Computed values

Compound; Symmetry; System; Functional; Result
YAlO3; Pmc21; (010) surface, 11.3 Å film; r2SCAN+D3(BJ)-ATM; surface energy 1.59 J/m2
tetragonal Al₈Ni; #139; -; HISS; density of states within about 0.4 eV of the Fermi level 0.335 states/eV per atom